amorphous In-Ga-Zn oxide (In:Ga:Zn = 5:1:3), O atom (bonded to 3 In and 1 Zn; 3.24 Å from the defect) at an O vacancy (charge +2; the missing O was bonded to 3 In and 1 Zn; nearest metals Zn at 2.1 Å, In at 2.5 Å, In at 2.6 Å, In at 2.8 Å and Zn at 3.1 Å) / r2SCAN meta-GGA (remark: such values missed their lab check; a learned potential made the glass; includes a lasting rearrangement of the glass) / NQCC C_Q for ¹⁷O: -2.78 MHz / EFG tensor asymmetry: 0.70